{"formula": "CoNiAs", "sg": "Amm2", "xc": "DFT-r2SCAN", "shear modulus [GPa]": 52, "Young's modulus [GPa]": 141}
{"formula": "CaYGa4", "sg": "P6/mmm", "xc": "DFT-r2SCAN", "shear modulus [GPa]": 50, "Young's modulus [GPa]": 119}
{"formula": "BaLa4As4S", "sg": "I4/mmm", "xc": "r²SCAN+rVV10", "shear modulus [GPa]": 40, "Young's modulus [GPa]": 100}
{"formula": "Sc6Pd6CuAl16", "sg": "Fm-3m", "xc": "DFT-r2SCAN", "shear modulus [GPa]": 67, "Young's modulus [GPa]": 168}